DFT results

Task: estimate the DFT (LDA) result for Zr3Ti5Si8 (Pmm2) (at 4 GPa).
Answer: density of states within about 0.4 eV of the Fermi level 0.583 states/eV per atom

Task: estimate the revPBE result for cubic V₃Al₂N (P4₁32, cubic).
Answer: density of states within about 0.4 eV of the Fermi level 0.607 states/eV per atom

Q: What does DFT-PBEsol give for monoclinic CdMnPI (Cm, monoclinic) ((001)-plane biaxial strain: +2%)?
A: The density of states within about 0.4 eV of the Fermi level is 0.403 states/eV per atom, the largest spin moment on one atom is 3.235 μB, the energy relative to the unstrained cell is 1.999 meV/atom and the mean in-plane stress, positive in tension is 0.616 GPa.

Q: What does DFT-r2SCAN give for trigonal MnFe₂Ni₉ (P3̄m1, trigonal) ((0001)-plane biaxial strain: +1.5%)?
A: The density of states within about 0.4 eV of the Fermi level is 0.553 states/eV per atom, the spin polarisation near the Fermi level is -45.78 % and the largest spin moment on one atom is 3.633 μB.

Q: What does PBE+D3(BJ) give for monoclinic TaWMo₂Se₈ (Cm, monoclinic) (under uniaxial strain of +0.75% in the [010] direction) (remark: doubtful)?
A: The density of states within about 0.4 eV of the Fermi level is 0.271 states/eV per atom.

Task: estimate the DFT-PBEsol result for trigonal ordered Sn₀.₇₅Si₁.₂₅GeC (P3m1, trigonal) (at 2.5 GPa).
Answer: density of states within about 0.4 eV of the Fermi level 0.210 states/eV per atom

Q: What does DFT-PBE give for hexagonal W₆AlSiC₄ (P6̄m2, hexagonal) (under uniaxial strain of +2% in the [11̄00] direction)?
A: The density of states within about 0.4 eV of the Fermi level is 0.594 states/eV per atom.

Q: What does DFT (LDA) give for monoclinic WZr₂SnTe₈ (Pm, monoclinic) (at 4 GPa)?
A: The density of states within about 0.4 eV of the Fermi level is 0.490 states/eV per atom.

Task: estimate the DFT-PBEsol result for Co3Ni2Si10 (Immm) (+3% biaxial strain in the (001) plane).
Answer: density of states within about 0.4 eV of the Fermi level 0.231 states/eV per atom and mean in-plane stress, positive in tension 8.098 GPa

Q: What does DFT-r2SCAN give for cubic Ba₄Bi₃ (I4̄3d, cubic) (under biaxial strain of +1.5% in the (111) plane, other dimensions fixed) (remark: doubtful)?
A: The density of states within about 0.4 eV of the Fermi level is 0.640 states/eV per atom.

Q: What does DFT-r2SCAN give for monoclinic Ti₂HfO₅ (Cm, monoclinic) (under biaxial strain of +2.4% in the (001) plane, other dimensions fixed)?
A: The density of states within about 0.4 eV of the Fermi level is 0.413 states/eV per atom, the energy relative to the unstrained cell is 17.76 meV/atom and the mean in-plane stress, positive in tension is 9.344 GPa.

Q: What does DFT-r2SCAN give for VTaGe4 (Pmc21) (+1% uniaxial strain along [001])?
A: The density of states within about 0.4 eV of the Fermi level is 0.532 states/eV per atom, the energy relative to the unstrained cell is 0.890 meV/atom and the uniaxial stress, positive in tension is 1.955 GPa.